compound & system & theory & remark & shortest edge of the pseudocubic cell [Å] & middle edge of the pseudocubic cell [Å] & longest edge of the pseudocubic cell [Å] \\
\hline
antipolar Pbca phase of ZrO$_{2}$ with uncompensated oxygen vacancies at 3.12% of the oxygen sites & Zr$_{32}$O$_{62}$ cell, energetically most favorable orientation of this phase when held to the polar phase's (111) plane at +2% equibiaxial strain & r2SCAN+rVV10 & not checked against measurements & 5.088 & 5.104 & 5.307 \\
polar Pca2₁ phase of HfO$_{2}$ with 12.5 cat.% Sc and compensating vacancies on 3.12% of O sites & epitaxially strained to the (111) plane of the polar phase at -2% biaxial strain, in its own lowest-energy orientation, single Hf$_{28}$Sc$_{4}$O$_{62}$ SQS & LDA & not checked against measurements & 4.965 & 4.989 & 5.107 \\
HfO$_{2}$:Y (12.5 cat%) in the monoclinic P21/c phase with compensating V_O on 3.12% of sites & epitaxially strained to the (001) plane of the polar phase at +2% biaxial strain, in its own lowest-energy orientation, single Hf$_{28}$Y$_{4}$O$_{62}$ SQS & r2SCAN & not checked against measurements & 5.167 & 5.170 & 5.367 \\
antipolar Pbca-Hf$_{0.5}$Zr$_{0.5}$O$_{2}$ with 3.12% of the host cations replaced by zinc and 1.56% of the oxygen sites left vacant to compensate & epitaxially strained to the (111) plane of the polar phase at 0% biaxial strain, in its own lowest-energy orientation, single Zr$_{16}$Hf$_{15}$ZnO$_{63}$ SQS & r2SCAN & not checked against measurements & 5.037 & 5.091 & 5.258 \\
antipolar orthorhombic (Pbca) ZrO2 with La on 6.25% of the cation sites and compensating vacancies on 1.56% of the O sites & clamped to the polar phase's (001) plane at +3% biaxial strain, in its own lowest orientation, one quasi-random Zr30La2O63 cell & PBEsol & not checked against measurements & 4.929 & 5.228 & 5.443 \\
aluminum and vanadium co-doped tetragonal-phase ZrO$_{2}$ (P42/nmc), at 3.12% and 3.12% of cation sites, respectively & zero external stress, random alloy modelled by one Zr$_{30}$AlVO$_{64}$ SQS & r2SCAN & not checked against measurements & 5.082 & 5.082 & 5.232 \\
antipolar Pbca-ZrO$_{2}$ with 6.25% of the host cations replaced by calcium and 3.12% of the oxygen sites left vacant to compensate & epitaxially strained to the (111) plane of the polar phase at +2% biaxial strain, in its own lowest-energy orientation, single Zr$_{30}$Ca$_{2}$O$_{62}$ SQS & r2SCAN & not checked against measurements & 5.113 & 5.173 & 5.304 \\
antipolar orthorhombic (Pbca) HfO2 with Sc on 3.12% of the cation sites and V on 3.12% of the cation sites & stress-free, one quasi-random Hf30ScVO64 cell & r2SCAN & not checked against measurements & 4.994 & 5.055 & 5.219 \\
lanthanum and tungsten co-doped tetragonal-phase Hf$_{0.5}$Zr$_{0.5}$O$_{2}$ (P42/nmc), at 6.25% and 3.12% of cation sites, respectively & zero external stress, random alloy modelled by one Zr$_{15}$Hf$_{14}$La$_{2}$WO$_{64}$ SQS & LDA & not checked against measurements & 5.060 & 5.063 & 5.140 \\
Hf$_{0.5}$Zr$_{0.5}$O$_{2}$:Ag (6.25 cat%) in the monoclinic P21/c phase with compensating V_O on 4.69% of sites & zero external stress, random alloy modelled by one Hf$_{15}$Zr$_{15}$Ag$_{2}$O$_{61}$ SQS & r2SCAN+rVV10 & not checked against measurements & 5.120 & 5.195 & 5.303 \\
antipolar orthorhombic (Pbca) HfO2 with Y on 6.25% of the cation sites and compensating vacancies on 1.56% of the O sites & clamped to the polar phase's (001) plane at -1% biaxial strain, in its own lowest orientation, one quasi-random Hf30Y2O63 cell & r2SCAN+rVV10 & not checked against measurements & 4.984 & 5.098 & 5.192 \\
monoclinic HfO$_{2}$:S (P21/c, S on 3.12% of anion sites) & supercell of Hf$_{32}$O$_{62}$S$_{2}$, σ$_{ij}$ = 0 for all components & PBEsol & not checked against measurements & 5.111 & 5.226 & 5.235 \\
polar orthorhombic (Pca21) Hf0.5Zr0.5O2 with Ca on 6.25% of the cation sites and compensating vacancies on 3.12% of the O sites & clamped to the polar phase's (111) plane at +2% biaxial strain, in its own lowest orientation, one quasi-random Hf15Zr15Ca2O62 cell & LDA & not checked against measurements & 5.046 & 5.085 & 5.225 \\
monoclinic (P21/c) HfO2 with Al on 6.25% of the cation sites and W on 3.12% of the cation sites & stress-free, one quasi-random Hf29Al2WO64 cell & r2SCAN+rVV10 & not checked against measurements & 5.072 & 5.126 & 5.282 \\
monoclinic (P21/c) HfO2 with La on 12.5% of the cation sites and compensating vacancies on 3.12% of the O sites, with the dopants filling adjacent cation planes in turn, normal to the polar phase's a axis & stress-free, Hf28La4O62 cell & r2SCAN+rVV10 & not checked against measurements & 5.172 & 5.185 & 5.345 \\
Hf$_{0.5}$Zr$_{0.5}$O$_{2}$:Tb (18.8 cat%) in the monoclinic P21/c phase with compensating V_O on 4.69% of sites & zero external stress, random alloy modelled by one Hf$_{13}$Zr$_{13}$Tb$_{6}$O$_{61}$ SQS & r2SCAN+rVV10 & not checked against measurements & 5.194 & 5.225 & 5.333 \\
(Sr, W) co-doped monoclinic HfO$_{2}$ (P21/c) with 6.25% Sr and 6.25% W on the cation sites & zero external stress, random alloy modelled by one Hf$_{28}$Sr$_{2}$W$_{2}$O$_{64}$ SQS & r2SCAN & not checked against measurements & 5.143 & 5.204 & 5.319 \\
polar orthorhombic (Pca21) Hf0.5Zr0.5O2 & clamped to the polar phase's (011) plane at -2% biaxial strain, in its own lowest orientation, one quasi-random Hf16Zr16O64 cell & PBEsol & not checked against measurements & 5.042 & 5.049 & 5.137 \\
polar orthorhombic (Pca21) HfO2 with Be on 3.12% of the cation sites and compensating vacancies on 1.56% of the O sites & clamped to the polar phase's (111) plane at +2% biaxial strain, in its own lowest orientation, one quasi-random Hf31BeO63 cell & PBEsol & not checked against measurements & 5.057 & 5.077 & 5.275 \\
polar Pca2₁ phase of HfO$_{2}$ with 6.25 cat.% In and compensating vacancies on 1.56% of O sites & epitaxially strained to the (111) plane of the polar phase at -2% biaxial strain, in its own lowest-energy orientation, single Hf$_{30}$In$_{2}$O$_{63}$ SQS & r2SCAN & not checked against measurements & 5.015 & 5.038 & 5.210 \\
polar Pca2₁ phase of ZrO$_{2}$ with 6.25 cat.% Nd and compensating vacancies on 1.56% of O sites & epitaxially strained to the (111) plane of the polar phase at +2% biaxial strain, in its own lowest-energy orientation, single Zr$_{30}$Nd$_{2}$O$_{63}$ SQS & r2SCAN+rVV10 & not checked against measurements & 5.126 & 5.153 & 5.335 \\
t-HfO$_{2}$ (space group P42/nmc) with 3.12% Mg on cation sites, 1.56% compensating V_O and 1.56% uncompensated V_O, each per O site & zero external stress, random alloy modelled by one Hf$_{31}$MgO$_{62}$ SQS & PBEsol & not checked against measurements; the tetragonal cell is distorted, and is tetragonal only on average & 5.046 & 5.048 & 5.152 \\
antipolar Pbca phase of Hf$_{0.5}$Zr$_{0.5}$O$_{2}$ with Ba and W substituted on 3.12% and 3.12% of the cation sites, respectively & zero external stress, random alloy modelled by one Hf$_{15}$Zr$_{15}$BaWO$_{64}$ SQS & PBEsol & not checked against measurements & 5.027 & 5.081 & 5.246 \\
monoclinic (P21/c) ZrO$_{2}$ with N on 1.56% of the anion sites and Cl on 1.56% of the anion sites & supercell of Zr$_{32}$O$_{62}$NCl, σ$_{ij}$ = 0 for all components & LDA & not checked against measurements & 5.098 & 5.207 & 5.227 \\